Q: What does HSE06 on r2SCAN geometries give for an In atom (neighbours O at 2.05, 2.09, 2.18, 2.24 and 2.25 Å; nearest metal In at 3.13 Å; 2.4 Å from the defect) at an O vacancy (charge +1; the missing O was bonded to 2 In and 1 Ga; nearest metals Ga at 1.7 Å, In at 1.9 Å, In at 2.4 Å, Zn at 3.2 Å and Zn at 3.3 Å) in amorphous InGaZnO4 (cooled at 3 K/ps) (remark: not checked against measurements; a learned potential made the glass; this method's Ga and In couplings were 30 to 70% too small in two measured radicals; the isotropic part lacks core polarization; this form is never the stable one in HSE06)?
A: The isotropic ¹¹⁵In hyperfine coupling is -17.4 MHz, the principal ¹¹⁵In hyperfine value (smallest in size) is -15.1 MHz, the principal ¹¹⁵In hyperfine value (middle in size) is -18.1 MHz and the principal ¹¹⁵In hyperfine value (largest in size) is -18.9 MHz.